rutile SnO2 (P42/mnm), Ni on Sn's site, charge +1, spin 1/2, about C2v symmetry, nucleus: Sn with 6 O at 2.02 to 2.30 Å, 2.3 Å from the atom with the most spin, mean of 2 alike by DFT-HSE06 (remark: the isotropic part lacks core polarization) -> smallest-magnitude ¹¹⁹Sn A-tensor principal component 65.0 MHz, principal ¹¹⁹Sn hyperfine coupling constant of intermediate magnitude 68.9 MHz, largest-magnitude principal value of the ¹¹⁹Sn hyperfine tensor 81.7 MHz
monoclinic HfO2 (P21/c), S on O's site next to Sn on Hf's site, charge +1, spin 1/2, on the O site with 3 Hf at a mean 2.08 Å, about C1 symmetry, nucleus: Sn with 5 O at 2.01 to 2.22 Å and 1 S at 2.33 Å, part of the defect, 2.33 Å from the atom with the most spin by DFT-HSE06 (remark: this charge is never the stable one; the isotropic part lacks core polarization) -> smallest-magnitude ¹¹⁹Sn A-tensor principal component -1.37 MHz, principal ¹¹⁹Sn hyperfine coupling constant of intermediate magnitude 25.6 MHz, largest-magnitude principal value of the ¹¹⁹Sn hyperfine tensor 38.7 MHz